First-principles data

MACE-MPA-0 (machine-learned potential) gives MgZnGeO4 (space group I212121) a Voigt–Reuss–Hill shear modulus of 37.40 GPa, an aggregate Young's modulus Y (VRH) of 100.2 GPa, a Poisson's ratio from the Hill-averaged bulk and shear moduli of 0.340, a polycrystalline P-wave velocity of 6.024 km s⁻¹, a polycrystalline shear wave velocity of 2.966 km s⁻¹ and a Debye temperature from elastic constants of 425.8 K. rSCAN predicts that Ge2Ga2O5 (space group P-3m1, No. 164) has a theoretical electronic band gap of 0.82 eV. PBE gives PbSc2ZrO6 (space group I-42m, No. 121) (at the lattice parameters of PbAl2ZrO6) a theoretical electronic band gap of 2.43 eV. SevenNet-0 (machine-learned potential) gives NiCoSi (space group F-43m, No. 216) a volume of 12.6 Å3/atom. LDA predicts that GaAlO3 (space group R32, No. 155) (+1.5% isotropic strain within the (0001) plane) has an energy difference ΔE with respect to the unstrained lattice of 6.784 meV atom⁻¹ and a direction-averaged in-plane stress σip (positive for tension) of 7.870 GPa. r²SCAN+SOC gives Ba2ZrSnO6 (space group Fm-3m, No. 225) (shear strain of +3.6% between the [001] and [110] directions) (remark: doubtful) a conduction-band effective mass of 0.46 m0. SevenNet-l3i5 (machine-learned potential) gives Ni2RuCuAl2 (space group P-4m2, No. 115) (under an applied pressure of 5 GPa) a volume of 14.8 Å3/atom. LDA gives BaAu5 (space group P6/mmm) a mean density of states in a window of roughly ±0.2 eV centred on EF of 0.444 states/eV per atom. SevenNet-0 (machine-learned potential) predicts that Ga2AlP3 (space group P3m1, No. 156) has a bulk modulus B0 of 75 GPa. WC gives PbSnSTe (space group R3m, No. 160) (biaxially strained by +2.4% in the (0001) plane, cell otherwise fixed) (remark: doubtful: the gap is so narrow that the bands may be crossed or inverted) a theoretical electronic band gap of 0.10 eV. r2SCAN gives RuRhAl2 (space group Pm, No. 6) a volume of 13.2 Å3/atom. PBE predicts that Sc3In3AlN7 (space group Cm, No. 8) (+3% isotropic strain within the (001) plane) (remark: doubtful) has a hole effective mass (harmonic mean over directions) of 0.810 m0.